Calculated properties

At the RPBE level, a (111) film of Co (about 8 Å thick) shows a DOS within ~0.2 eV of E_F of 0.753 states/eV per atom, a spin polarization ratio near the Fermi energy of -61.79 % and a maximum atom-resolved spin moment of 1.710 Bohr magnetons.
According to r²SCAN+D3(BJ), ordered Mo0.75W0.25S3 (space group P4) has a CBM effective mass of 0.39 m₀.
At the optB86b-vdW level, a (010)-oriented PtTiSi2 surface (space group Pmc21) (6.6 Å slab) shows a work function of 5.0 eV.
At the PBE+D3(BJ) level, S substituting for Te (site 4 of 4) in Ni11Ge2Te4 (space group P4mm) (25% S) shows a DOS within ~0.4 eV of E_F of 0.650 states/eV per atom.
According to PBE+D3(BJ), Pb substituting for Sb in Bi5Sb3 (space group R3m) (1 in 12) (remark: doubtful) has a substitution energy of 0.4 eV.
At the PBEsol level, a boron-for-silicon substitution (next to 1 Ge and 3 Si) in ordered Ge0.25Si0.75 (space group P2/m) (on 1 of 24 sublattice sites) shows a calculated maximum gap around the Fermi energy of 0.278 eV and a calculated HOMO-LUMO gap of 0.000 eV.
According to PBEsol, TiHfCN (space group P4/mmm) has a DOS within ~0.2 eV of E_F of 0.301 states/eV per atom, a Fermi velocity averaged over the Fermi surface of 6.585 10⁵ m/s, a G_H of 202.9 GPa, a polycrystalline Young's modulus (Hill) of 486.8 GPa, a C11 of 511.1 GPa and a C12 of 158.7 GPa.
According to HSE06@PBE, a (100)-oriented MgAs2O6 surface (space group P42/mnm) (6.7 Å slab) has a valence band maximum below the vacuum level of 9.7 eV.
According to MACE-MPA-0 (machine-learned potential), a (100)-oriented ordered Hf0.5Zr0.5Si surface (space group P21/m) (10.6 Å slab) has a γ_surf of 1.9 J/m^2.
According to PBE, SnSi4Ge3C2 (space group Imm2) has a cell volume per atom of 18 Å^3/atom.
At the rev-vdW-DF2 level, a free-standing 2D crystal of Cr2Se2Te (space group R3m) (1 monolayer) shows a magnetic moment per atom of 1.2 μB/atom.
According to PBE, InAl2PAs2 (space group Imm2) has a lattice parameter along the a axis of 4.089 Å, a b lattice parameter of 4.108 Å, a c of 17.42 Å, a density ρ of 3.967 g/cm^3, a mean distance to the closest neighbouring atom of 2.476 Å and a separation of the closest pair of atoms of 2.418 Å.
According to LDA, a neutral C-on-Si antisite (site 3 of 9) in Si3C (space group P3m1) (36-atom cell) has a DOS within ~0.4 eV of E_F of 0.199 states/eV per atom.
At the LDA level, a (110)-oriented alpha-tantalum surface (13.9 Å slab) shows a work function of 5.0 eV. Measurements on the (110) surface of Ta (Im-3m) find a work function of 4.73 eV (bcc, single crystal, (110) face).
According to PBEsol, a (100)-oriented FeB-type hafnium monosilicide surface (space group Pnma) (6.8 Å slab) has a mean distance to the closest neighbouring atom of 2.520 Å, a distance between the top and bottom atomic planes of the slab of 5.189 Å and a separation of the closest pair of atoms of 2.413 Å.
At the r²SCAN level, a gallium-for-tin substitution (site 1 of 2) in SnCuNi2 (space group Amm2) (on 1 of 8 sublattice sites) shows a DOS within ~0.4 eV of E_F of 0.572 states/eV per atom.
According to PET-OMat-S (machine-learned potential), Al3Cu2Ni (space group P-3m1) has a B_0 of 133 GPa.
At the PBEsol level, Zn2Na2SiSe (space group P4mm) shows a lattice parameter along the a axis of 4.165 Å, a c of 7.077 Å, a density ρ of 3.839 g/cm^3, a mean distance to the closest neighbouring atom of 2.674 Å and a mean interatomic distance between silicon and its 4 nearest neighbouring atoms of 2.436 Å.
At the r²SCAN level, the (11-20) surface of LiBSe2 (space group P3m1) (8.8 Å film) shows an EA of 3.1 eV.
According to WC, a (10-10)-oriented ordered Ge0.75Si0.25 surface (space group P63mc) (H-passivated thin film, t = 13.6 Å) has a valence band maximum below the vacuum level of 4.3 eV.
According to HSE06, a sheet of MnCl3 (space group P3212) (2 layers) (remark: not the ground state) has a maximum atom-resolved spin moment of 3.724 Bohr magnetons.
At the PBE+D3(BJ) level, a free-standing 2D crystal of Pt3VSe8 (space group P-3m1) (2-layer stack) shows a DOS within ~0.2 eV of E_F of 0.344 states/eV per atom, a spin polarization ratio near the Fermi energy of 70.76 % and a maximum atom-resolved spin moment of 1.489 Bohr magnetons.
According to LDA, a (110)-oriented cubic cadmium sulfide surface (space group F-43m) (16.8 Å slab) has a γ_surf of 0.6 J/m^2.
At the PBEsol level, Al2CuPt (space group P21) shows a separation of the closest pair of atoms of 2.516 Å.
According to PBE, TiCo6Si6 (space group P6/mmm) has a calculated energy band gap of 0.0 eV.
According to PET-OMAD-S (machine-learned potential), WZrGe2Si2 (space group Amm2) has a cell volume per atom of 15 Å^3/atom.
According to PBE, a neutral iridium-on-germanium antisite (4-fold site) in IrLaGe3 (space group I4mm) (25-atom supercell, referenced to the pure elements) has a defect formation enthalpy ΔH_f of 0.9 eV.
According to MACE-MPA-0 (machine-learned potential), LiMg (space group R-3m) has a cell volume per atom of 20 Å^3/atom.
According to r²SCAN, a neutral Co vacancy in spinel CoCr2O4 (space group Fd-3m) (28-atom cell) has an average nearest-neighbor outward relaxation at the defect site of 0.115 Å and a maximum atomic displacement in the host lattice of 0.115 Å.
At the PET-OMAD-S (machine-learned potential) level, Mo2HfSi6 (space group C222) shows a lowest zone-center optical phonon frequency (negative if imaginary) of 132.2 cm-1.
At the PBE level, a (110)-oriented AuCd-type IrMo surface (5.9 Å slab) shows a work function of 4.5 eV.
According to r²SCAN, a (11-20)-oriented InScO3 surface (space group R3c) (10.8 Å slab) has a valence band maximum below the vacuum level of 6.8 eV.